Calculated properties

V2NiH6 in No. 8 was studied in DFT-r2SCAN, where its net magnetic moment μ equals 0.00 μ_B/atom.
Within DFT-r2SCAN, Sr2Ga3Si4 in No. 8 is found to have a mean atomic volume of 22.9 Å^3/atom.
Within r2SCAN+rVV10, ZnSn2SiO5 in No. 1 is found to have an E_f of -1.98 eV per atom.
ordered Mg0.5Zn0.5Se in No. 31 was studied in r2SCAN+rVV10, where its net magnetic moment μ equals 0.00 μ_B/atom.